Cu7Cd in Fm-3m | DFT-LDA | D(E) averaged from about 0.2 eV below to about 0.2 eV above EF 0.310 states/eV per atom
VPt3 in P6_3/mmc, ferromagnetic (0001) sheets with alternating magnetization | PBEsol+SOC | D(E) averaged from about 0.2 eV below to about 0.2 eV above EF 1.101 states/eV per atom | maximum site-projected spin moment 0.612 Bohr magnetons | magnitude of the largest atomic orbital magnetic moment 0.019 Bohr magnetons; vs lab value: VPt3 (phase not stated): ordered moment 1 μB (for V, 1.7 K, atomically ordered)
ScHfAu4Si2 in Amm2, -1.6% biaxial strain in the (001) plane | HSE06 hybrid DFT | D(E) averaged from about 0.2 eV below to about 0.2 eV above EF 0.208 states/eV per atom | strain energy per atom 7.370 meV per atom | average in-plane stress (tensile positive) -4.346 GPa
ordered HgSi0.25Ge0.75 in R3m, fixed Sn4SiGe3 cell | r2SCAN meta-GGA | D(E) averaged from about 0.2 eV below to about 0.2 eV above EF 0.337 states/eV per atom
SrCaFePbO6 in F-43m | HSE06 hybrid DFT | D(E) averaged from about 0.2 eV below to about 0.2 eV above EF 0.088 states/eV per atom | spin polarisation near the Fermi level 100 % | maximum site-projected spin moment 3.689 Bohr magnetons
Ti4IrCo in P4/mmm | vdW-DF | D(E) averaged from about 0.2 eV below to about 0.2 eV above EF 0.607 states/eV per atom | spin polarisation near the Fermi level 3.86 %
MnFe2PdCo2 in P4mm | HSEsol | D(E) averaged from about 0.2 eV below to about 0.2 eV above EF 0.226 states/eV per atom | spin polarisation near the Fermi level 7.06 % | maximum site-projected spin moment 4.111 Bohr magnetons
YSc2Ga2N5 in I4/mmm, on the lattice of YSc2In2N5 | r2SCAN meta-GGA | D(E) averaged from about 0.2 eV below to about 0.2 eV above EF 0.028 states/eV per atom
LuScNi2Ga4 in Amm2 | HSE12 | D(E) averaged from about 0.2 eV below to about 0.2 eV above EF 0.289 states/eV per atom
LuAlC in Cmcm | rMS-RPBEl | D(E) averaged from about 0.2 eV below to about 0.2 eV above EF 0.116 states/eV per atom
ZrPt3Ge2Si2 in Pm | SG4 | D(E) averaged from about 0.2 eV below to about 0.2 eV above EF 0.381 states/eV per atom
Pb2Si5C in P3m1 | vdW-DF-cx | D(E) averaged from about 0.2 eV below to about 0.2 eV above EF 0.303 states/eV per atom
Cs2CrClBr5 in I4mm, -2.4% isotropic strain within the (001) plane | rev-vdW-DF2+U | D(E) averaged from about 0.2 eV below to about 0.2 eV above EF 0.977 states/eV per atom | spin polarisation near the Fermi level 18.71 % | maximum site-projected spin moment 3.120 Bohr magnetons
TiMn2P2 in I4/mmm | BLYP | D(E) averaged from about 0.2 eV below to about 0.2 eV above EF 0.924 states/eV per atom
Co4Ge in C2/c, no spin | DFT-LDA | D(E) averaged from about 0.2 eV below to about 0.2 eV above EF 2.278 states/eV per atom
CaIr5 in P6/mmm, fixed CaCo5 cell | BEEF-vdW | D(E) averaged from about 0.2 eV below to about 0.2 eV above EF 1.069 states/eV per atom
Sc2Ag2Cu2CdIn in P-4m2 | r2SCAN+SOC | D(E) averaged from about 0.2 eV below to about 0.2 eV above EF 0.486 states/eV per atom
Ge2W in I4/mmm | HSE06 hybrid DFT | D(E) averaged from about 0.2 eV below to about 0.2 eV above EF 0.107 states/eV per atom
eta-AuSn4 in Ccce, under +1.5% shear between [010] and [001] | DFT (PBEsol) | D(E) averaged from about 0.2 eV below to about 0.2 eV above EF 0.442 states/eV per atom | shear stress τ 0.068 GPa
MgScAl6 in P4/mmm | HSE06 hybrid DFT | D(E) averaged from about 0.2 eV below to about 0.2 eV above EF 0.291 states/eV per atom
MoCoGe in P6_3mc, P = 6 GPa | DFT (PBEsol) | D(E) averaged from about 0.2 eV below to about 0.2 eV above EF 0.961 states/eV per atom | enthalpy relative to the Pnma phase 82.57 meV per atom
V2MnSn5Si in C2 | DFT (PBEsol) | D(E) averaged from about 0.2 eV below to about 0.2 eV above EF 0.564 states/eV per atom | spin polarisation near the Fermi level -37.62 % | maximum site-projected spin moment 2.515 Bohr magnetons
RhTi4Al5 in P4/mmm | HISS | D(E) averaged from about 0.2 eV below to about 0.2 eV above EF 0.492 states/eV per atom | Hill shear modulus 92.78 GPa | VRH-averaged elastic modulus E 226.9 GPa | elastic tensor component C11 277.5 GPa | elastic tensor component C12 54.06 GPa | elastic tensor component C13 94.03 GPa
HfBi2Sb in Cmc2_1 | r2SCAN meta-GGA | D(E) averaged from about 0.2 eV below to about 0.2 eV above EF 0.437 states/eV per atom | Hill shear modulus 35.11 GPa | VRH-averaged elastic modulus E 90.22 GPa | Poisson's ratio (Voigt–Reuss–Hill average) 0.285 | longitudinal wave velocity of the polycrystalline aggregate 3.241 km/s | speed of sound (shear waves, polycrystal) 1.778 km/s